Within DFT-r2SCAN, BaPt2Ga2 (Fddd) is found to have a number of 5p electrons per barium atom in filled states of 6.0, an occupied Ba 5p band centre relative to E<sub>F</sub> of -13.68 eV, a number of 5d electrons per platinum atom in filled states of 9.1, an occupied Pt 5d band centre relative to E<sub>F</sub> of -3.50 eV, a number of 4s electrons per gallium atom in filled states of 1.3 and an occupied Ga 4s band centre relative to E<sub>F</sub> of -6.70 eV.
Within DFT-r2SCAN, YHfZn17 (R3m) is found to have a number of 4d electrons per yttrium atom in filled states of 3.1, an occupied Y 4d band centre relative to E<sub>F</sub> of -2.30 eV, a number of 5d electrons per hafnium atom in filled states of 3.9, an occupied Hf 5d band centre relative to E<sub>F</sub> of -2.14 eV, a number of 3d electrons per zinc atom in filled states of 10 and an occupied Zn 3d band centre relative to E<sub>F</sub> of -7.96 eV.
Pd<sub>6</sub>PtZn (#225) was studied in DFT-r2SCAN, where its number of 4d electrons per palladium atom in filled states equals 9.3, its occupied Pd 4d band centre relative to E<sub>F</sub> equals -2.65 eV, its number of 5d electrons per platinum atom in filled states equals 8.9, its occupied Pt 5d band centre relative to E<sub>F</sub> equals -3.13 eV, its number of 3d electrons per zinc atom in filled states equals 10 and its occupied Zn 3d band centre relative to E<sub>F</sub> equals -7.00 eV.
MgIn<sub>14</sub>Bi (#38) was studied in DFT-r2SCAN, where its number of 5s electrons per indium atom in filled states equals 1.3, its occupied In 5s band centre relative to E<sub>F</sub> equals -4.54 eV, its number of 5p electrons per indium atom in filled states equals 1.7, its occupied In 5p band centre relative to E<sub>F</sub> equals -3.53 eV, its number of 6s electrons per bismuth atom in filled states equals 1.8 and its occupied Bi 6s band centre relative to E<sub>F</sub> equals -10.71 eV.
Ba<sub>5</sub>La<sub>3</sub>Ga<sub>4</sub>O<sub>16</sub> (#1) was studied in DFT-r2SCAN, where its number of 5p electrons per barium atom in filled states equals 5.9, its occupied Ba 5p band centre relative to E<sub>F</sub> equals -10.48 eV, its number of 5d electrons per lanthanum atom in filled states equals 1.2, its occupied La 5d band centre relative to E<sub>F</sub> equals -1.96 eV, its number of 4f electrons per lanthanum atom in filled states equals 0.2 and its occupied La 4f band centre relative to E<sub>F</sub> equals -1.10 eV.
Ca2MnAu4Ga3 (P-4m2) was studied in DFT-r2SCAN, where its number of 4p electrons per gallium atom in filled states equals 2.8 and its occupied Ga 4p band centre relative to E<sub>F</sub> equals -3.10 eV.
Within r2SCAN+rVV10, Cs<sub>2</sub>SnICl<sub>3</sub> (#107) is found to have a number of 5p electrons per cesium atom in filled states of 6.0, a centroid of the occupied Cs 5p PDOS (E<sub>VBM</sub> = 0) of -8.67 eV, a number of 5s electrons per tin atom in filled states of 1.9, a centroid of the occupied Sn 5s PDOS (E<sub>VBM</sub> = 0) of -5.63 eV, a number of 5p electrons per tin atom in filled states of 1.5 and a number of 5p electrons per iodine atom in filled states of 5.6.
Within DFT-r2SCAN, NbWPd (#129) is found to have a number of 4d electrons per niobium atom in filled states of 4.1, an occupied Nb 4d band centre relative to E<sub>F</sub> of -2.87 eV, a number of 5d electrons per tungsten atom in filled states of 4.9, an occupied W 5d band centre relative to E<sub>F</sub> of -2.80 eV, a number of 4d electrons per palladium atom in filled states of 9.2 and an occupied Pd 4d band centre relative to E<sub>F</sub> of -3.77 eV.
Within DFT-r2SCAN, CsC<sub>4</sub>O<sub>3</sub>N<sub>2</sub>H<sub>4</sub>I (#2) is found to have a number of 5p electrons per cesium atom in filled states of 6.0, a centroid of the occupied Cs 5p PDOS (E<sub>VBM</sub> = 0) of -6.97 eV, a number of 2p electrons per carbon atom in filled states of 2.1, a centroid of the occupied C 2p PDOS (E<sub>VBM</sub> = 0) of -6.82 eV, a number of 2p electrons per oxygen atom in filled states of 4.6 and a centroid of the occupied O 2p PDOS (E<sub>VBM</sub> = 0) of -4.13 eV.
Within DFT-r2SCAN, MnPd<sub>2</sub>Au<sub>9</sub> (#123) is found to have a number of 3d electrons per manganese atom in filled states of 5.4, an occupied Mn 3d band centre relative to E<sub>F</sub> of -3.74 eV, a number of 4d electrons per palladium atom in filled states of 9.5, an occupied Pd 4d band centre relative to E<sub>F</sub> of -2.05 eV, a number of 5d electrons per gold atom in filled states of 9.7 and an occupied Au 5d band centre relative to E<sub>F</sub> of -4.36 eV.
Cs2SnO12H6 (P-3) was studied in r2SCAN+rVV10, where its number of 2p electrons per oxygen atom in filled states equals 4.5, its centroid of the occupied O 2p PDOS (E<sub>VBM</sub> = 0) equals -3.68 eV, its number of 1s electrons per hydrogen atom in filled states equals 0.3 and its centroid of the occupied H 1s PDOS (E<sub>VBM</sub> = 0) equals -6.85 eV.
AsS (#60) was studied in r2SCAN+rVV10, where its number of 4s electrons per arsenic atom in filled states equals 1.8, its centroid of the occupied As 4s PDOS (E<sub>VBM</sub> = 0) equals -10.51 eV, its number of 4p electrons per arsenic atom in filled states equals 2.9, its number of 3p electrons per sulfur atom in filled states equals 4.4 and its centroid of the occupied S 3p PDOS (E<sub>VBM</sub> = 0) equals -3.31 eV.
wurtzite-stannite Cu<sub>2</sub>MnSiSe<sub>4</sub> was studied in DFT-r2SCAN, where its number of 3d electrons per copper atom in filled states equals 9.8, its centroid of the occupied Cu 3d PDOS (E<sub>VBM</sub> = 0) equals -1.76 eV, its number of 3d electrons per manganese atom in filled states equals 5.3, its centroid of the occupied Mn 3d PDOS (E<sub>VBM</sub> = 0) equals -3.42 eV, its number of 3p electrons per silicon atom in filled states equals 2.3 and its number of 4p electrons per selenium atom in filled states equals 4.8.
Within DFT-r2SCAN, CsBa(CO3)2 (C2/c) is found to have a number of 2p electrons per oxygen atom in filled states of 4.8 and an occupied O 2p band centre relative to E<sub>F</sub> of -3.14 eV.
Within DFT-r2SCAN, monoclinic Rb<sub>2</sub>KInF<sub>6</sub> is found to have a number of 4p electrons per rubidium atom in filled states of 6.0, a centroid of the occupied Rb 4p PDOS (E<sub>VBM</sub> = 0) of -6.79 eV, a number of 3p electrons per potassium atom in filled states of 6.0, a centroid of the occupied K 3p PDOS (E<sub>VBM</sub> = 0) of -9.00 eV, a number of 5s electrons per indium atom in filled states of 0.4 and a centroid of the occupied In 5s PDOS (E<sub>VBM</sub> = 0) of -3.29 eV.
Within r2SCAN+rVV10, TlMgCl<sub>3</sub> (#62) is found to have a number of 6s electrons per thallium atom in filled states of 1.9, a centroid of the occupied Tl 6s PDOS (E<sub>VBM</sub> = 0) of -3.08 eV, a number of 6p electrons per thallium atom in filled states of 0.8, a number of 3p electrons per chlorine atom in filled states of 5.6 and a centroid of the occupied Cl 3p PDOS (E<sub>VBM</sub> = 0) of -2.36 eV.